Compound	Symmetry	System	Theory	Bader charge of the P atom (defect charge +2) [e]	Bader charge of the P atom (defect charge +1) [e]	Bader charge of the P atom (defect charge 0) [e]
Al8As7Sb	F-43m	P_Al defect, ordered alloy, 16e Wyckoff site, mixed As3Sb1 coordination shell, average bond length 2.49 Å	r²SCAN	-0.23	-0.16	-0.09